First-principles data

* hexagonal HfAuZn4 (P6/mmm, no. 191): r2SCAN meta-GGA unit cell dimension a 4.300 angstrom, lattice constant c 5.902 angstrom, ρ_calc 11.19 g/cm³, average distance from each atom to its closest neighbor 2.618 angstrom, shortest interatomic distance 2.483 angstrom
* Cs2IrCl4Br2 (I4/mmm), (100) surface, 7.4 Å film: N12 (remark: doubtful: it includes the strain energy of another functional's geometry) E_surf 0.05 J/m²